Simulation summary

TiN(111), with a full layer of NH in the places of the next N, reaction N-TiCl3* + NH3 → N-TiCl2(NH2)* + HCl (co-reactant's ligand exchange; following N-H* + TiCl4 → N-TiCl3* + HCl; the grafted Ti is bonded to one N and two NH of the surface), 0.93 nm² surface cell | transition-state theory on rev-vdW-DF2//r²SCAN+rVV10 (remark: r2SCAN+rVV10 missed its lab check on barriers; a lower path may exist; the products lie above the transition state) | decadic logarithm of the rate per available site in 1/s, from the gas phase over the barrier, at 1 Torr and 100 °C: -8.0 | decadic logarithm of the rate per available site in 1/s, from the gas phase over the barrier, at 1 Torr and 200 °C: -5.7 | decadic logarithm of the rate per available site in 1/s, from the gas phase over the barrier, at 1 Torr and 300 °C: -4.1 | decadic logarithm of the rate per available site in 1/s, from the gas phase over the barrier, at 1 Torr and 400 °C: -2.9 | common logarithm of the rate constant in s⁻¹ for the adsorbed reactant to cross the barrier at 100 °C: -6.0 | common logarithm of the rate constant in s⁻¹ for the adsorbed reactant to cross the barrier at 200 °C: -2.0
a-SiO₂, surface OH number density = 4.1 per nm², etch step (*O)3Si(OH) + HF(g) → (*O)2SiF(OH) + *OH (HF breaking the Si-O back bond, with a neighbouring group of the surface as the proton's relay), four-coordinate silicon site, initial bond distances to oxygen 1.59, 1.61, 1.64 and 1.65 Å, 1.45 nm² cell | transition-state theory on ωB97M-V//r²SCAN+rVV10 (remark: r2SCAN+rVV10 missed its lab check on barriers; one patch of a glass that a learned potential made; one site of one small amorphous model; the surface is metastable, as it has a lower form) | log10 of the rate in s⁻¹ at which a free site reacts over the barrier with the gas at 1 Torr, 250 °C: -1.4 | log10 of the rate in s⁻¹ at which a free site reacts over the barrier with the gas at 1 Torr, 600 °C: 0.0 | lg(k/s⁻¹) at 25 °C, reactant already adsorbed: -5.3 | lg(k/s⁻¹) at 250 °C, reactant already adsorbed: 2.0 | lg(k/s⁻¹) at 600 °C, reactant already adsorbed: 5.8
Ge(111), with one F on each top Ge atom, etch step (*Ge)3GeF + HF(g) → (*Ge)2GeF2 + *GeH (HF breaking the Ge-Ge back bond), 1.25 nm² cell | transition-state theory on HSE06-D3(BJ)//r²SCAN+rVV10 with a ωB97M-V cluster correction (remark: r2SCAN+rVV10 missed its lab check on barriers; a structure isn't fully relaxed) | log base 10 of the number of barrier crossings per second per open site from the gas at 25 °C and 1 Torr: -26.6 | log base 10 of the number of barrier crossings per second per open site from the gas at 250 °C and 1 Torr: -14.1 | log base 10 of the number of barrier crossings per second per open site from the gas at 600 °C and 1 Torr: -7.3
fluorinated (1̄11) surface of monoclinic ZrO₂ with 18.0 F atoms per nm², ligand transfer F* + SiCl4 → Cl* + SiFCl3, which hands Cl to a top Zr atom (originally bonded to 5 F and 3 O), 1.33 nm² surface cell | transition-state theory on r²SCAN+rVV10 (remark: this method missed its lab check on barriers; a higher saddle may lie on the way; the starting site has a lower form; the surface is metastable, as it has a lower form) | log10 of the rate in s⁻¹ at which a free site reacts over the barrier with the gas at 1 Torr, 150 °C: -5.7 | log10 of the rate in s⁻¹ at which a free site reacts over the barrier with the gas at 1 Torr, 250 °C: -4.5 | log10 of the rate in s⁻¹ at which a free site reacts over the barrier with the gas at 1 Torr, 350 °C: -3.7 | lg(k/s⁻¹) at 150 °C, reactant already adsorbed: 0.4 | lg(k/s⁻¹) at 250 °C, reactant already adsorbed: 2.4 | lg(k/s⁻¹) at 350 °C, reactant already adsorbed: 3.8
Si(111) with one H bonded to every outermost Si atom, etch step Br2(g) → Br (on a further H) + Br (on a further Si), with the surface's Si-Si and Si-H parted, which frees HBr (the first reaction of Br2 near the Si-Si back bond of (*Si)2SiBr2; once the site has reacted with 1 HBr), 1.15 nm² surface cell | transition-state theory on rev-vdW-DF2//r²SCAN+rVV10 (remark: r2SCAN+rVV10 missed its lab check on barriers; another bond may react more easily) | log10 of the rate in s⁻¹ at which a free site reacts over the barrier with the gas at 1 Torr, 25 °C: -4.1 | log10 of the rate in s⁻¹ at which a free site reacts over the barrier with the gas at 1 Torr, 250 °C: -1.6 | log10 of the rate in s⁻¹ at which a free site reacts over the barrier with the gas at 1 Torr, 600 °C: -0.1 | lg(k/s⁻¹) at 25 °C, reactant already adsorbed: -0.1 | lg(k/s⁻¹) at 250 °C, reactant already adsorbed: 5.1 | lg(k/s⁻¹) at 600 °C, reactant already adsorbed: 7.9
otherwise H-passivated Si(001)-2×1 surface, reaction SiH3Cl(g) → SiH3* + Cl* (dissociative adsorption) at neighbouring atoms of two dimers in one row (bare Ge and bare Ge), 2.36 nm² surface cell | transition-state theory on HSE06-D3(BJ)//r²SCAN+rVV10 (remark: r2SCAN+rVV10 missed its lab check on barriers) | decadic logarithm of the rate per available site in 1/s, from the gas phase over the barrier, at 1 Torr and 400 °C: 4.6 | decadic logarithm of the rate per available site in 1/s, from the gas phase over the barrier, at 1 Torr and 600 °C: 4.0 | decadic logarithm of the rate per available site in 1/s, from the gas phase over the barrier, at 1 Torr and 800 °C: 3.7 | decadic logarithm of the rate per available site in 1/s, from the gas phase over the barrier, at 1 Torr and 1000 °C: 3.5 | common logarithm of the rate constant in s⁻¹ for the adsorbed reactant to cross the barrier at 400 °C: 11.1 | common logarithm of the rate constant in s⁻¹ for the adsorbed reactant to cross the barrier at 600 °C: 11.3
clean Si(001)-2×1 with one Ga atom at the nearest top-layer site of the same type, not bonded to the site, reaction Si2H6(g) → Si2H5* + H* (dissociative adsorption) at the two atoms of one dimer (bare Si and bare Si), 2.36 nm² surface cell | transition-state theory on HSE06-D3(BJ)//r²SCAN+rVV10 (remark: r2SCAN+rVV10 missed its lab check on barriers) | decadic logarithm of the rate per available site in 1/s, from the gas phase over the barrier, at 1 Torr and 600 °C: 4.1 | decadic logarithm of the rate per available site in 1/s, from the gas phase over the barrier, at 1 Torr and 800 °C: 3.6 | decadic logarithm of the rate per available site in 1/s, from the gas phase over the barrier, at 1 Torr and 1000 °C: 3.3 | common logarithm of the rate constant in s⁻¹ for the adsorbed reactant to cross the barrier at 400 °C: 10.1 | common logarithm of the rate constant in s⁻¹ for the adsorbed reactant to cross the barrier at 600 °C: 10.4 | common logarithm of the rate constant in s⁻¹ for the adsorbed reactant to cross the barrier at 800 °C: 10.5
HfF₄(100) slab with one more HfF₄ unit, ligand transfer F* + HCl → Cl* + HF, which hands Cl to the added Hf atom (originally bonded to 6 F), 1.52 nm² surface cell | transition-state theory on RPBE//r²SCAN+rVV10 (remark: r2SCAN+rVV10 missed its lab check on barriers; the products lie above the transition state) | log10 of the rate in s⁻¹ at which a free site reacts over the barrier with the gas at 1 Torr, 150 °C: -1.8 | log10 of the rate in s⁻¹ at which a free site reacts over the barrier with the gas at 1 Torr, 250 °C: -1.1 | log10 of the rate in s⁻¹ at which a free site reacts over the barrier with the gas at 1 Torr, 350 °C: -0.6
H-covered In0.5Ga0.5P(001)-2×2, reaction InCH3(g) + H* → InH(CH3)* (insertion in a surface bond) at a surface P atom, one H on each dimer, 1.28 nm² cell | transition-state theory on r²SCAN+rVV10 (remark: not checked against measurements; one random arrangement of the alloy) | decadic logarithm of the rate per available site in 1/s, from the gas phase over the barrier, at 1 Torr and 400 °C: 3.3 | decadic logarithm of the rate per available site in 1/s, from the gas phase over the barrier, at 1 Torr and 550 °C: 3.2 | decadic logarithm of the rate per available site in 1/s, from the gas phase over the barrier, at 1 Torr and 700 °C: 3.1 | common logarithm of the rate constant in s⁻¹ for the adsorbed reactant to cross the barrier at 400 °C: 7.5 | common logarithm of the rate constant in s⁻¹ for the adsorbed reactant to cross the barrier at 550 °C: 8.4 | common logarithm of the rate constant in s⁻¹ for the adsorbed reactant to cross the barrier at 700 °C: 9.0
clean (001) surface of germanium with 2×1 periodicity, reaction SiH3CH3(g) → SiH2CH3* + H* (dissociative adsorption; SiH2CH3 goes to the Ge atom and H to the B atom) at the two atoms of one dimer (bare Ge and bare B), 2.56 nm² surface cell | transition-state theory on RPBE//r²SCAN+rVV10 (remark: r2SCAN+rVV10 missed its lab check on barriers; a barrierless path may exist; a higher saddle may lie on the way; a lower path may exist; the saddle covers only a later part of the step; the saddle may be that of another motion) | decadic logarithm of the rate per available site in 1/s, from the gas phase over the barrier, at 1 Torr and 300 °C: 0.0 | decadic logarithm of the rate per available site in 1/s, from the gas phase over the barrier, at 1 Torr and 400 °C: 0.3 | decadic logarithm of the rate per available site in 1/s, from the gas phase over the barrier, at 1 Torr and 500 °C: 0.5
β-Si3N4(0001) with 6.0 NH2 and 6.0 NH per nm², reaction N-H* + AlMe2Cl → N-AlMeCl* + CH4 (first ligand exchange), 1.50 nm² cell | transition-state theory on r²SCAN+rVV10 (remark: this method missed its lab check on barriers) | decadic logarithm of the rate per available site in 1/s, from the gas phase over the barrier, at 1 Torr and 400 °C: 2.6 | common logarithm of the rate constant in s⁻¹ for the adsorbed reactant to cross the barrier at 100 °C: -4.1 | common logarithm of the rate constant in s⁻¹ for the adsorbed reactant to cross the barrier at 200 °C: -0.4 | common logarithm of the rate constant in s⁻¹ for the adsorbed reactant to cross the barrier at 300 °C: 1.9 | common logarithm of the rate constant in s⁻¹ for the adsorbed reactant to cross the barrier at 400 °C: 3.6
monolayer MoS2, etch step ClF3(g) → ClF2 (near the surface, with no covalent bond to it) + F (on 1 S), where the ClF2 is held as an anion (ClF3 breaking its Cl-F bond), 1.40 nm² surface cell | transition-state theory on rev-vdW-DF2//r²SCAN+rVV10 (remark: not checked against measurements) | log10 of the rate in s⁻¹ at which a free site reacts over the barrier with the gas at 1 Torr, 25 °C: 4.6 | log10 of the rate in s⁻¹ at which a free site reacts over the barrier with the gas at 1 Torr, 250 °C: 3.6 | log10 of the rate in s⁻¹ at which a free site reacts over the barrier with the gas at 1 Torr, 600 °C: 3.2 | lg(k/s⁻¹) at 25 °C, reactant already adsorbed: 9.6 | lg(k/s⁻¹) at 250 °C, reactant already adsorbed: 10.9 | lg(k/s⁻¹) at 600 °C, reactant already adsorbed: 11.6